Computed values

Task: estimate the RPBE ΔSCF on r2SCAN+rVV10 geometries result for a C atom (in C2H6N; bonded to 3 H and N; one of 2 alike) of reacted Ta(NMe2)5 (split into C8H24N4Ta (on Rh) and C2H6N (on Rh)) on clean Rh(111) (adsorbed at a surface density of 1.01 × 10¹⁴ per cm²) (remark: not checked against measurements; other products may be lower).
Answer: C 1s photoemission binding-energy shift ΔE_b from the C site bonded to 3 H and N in the gas-phase PDMAT precursor, corrected by adding the surface's pre-adsorption work function -0.39 eV